Calculated properties

the gas-phase dissociative electron attachment e⁻ + CoF(CO) → Co(CO)⁻ + F by B2GP-PLYP-D3(BJ)//ωB97X-D3(BJ) (remark: not checked against measurements) => 0 K thermochemical threshold energy 4.99 eV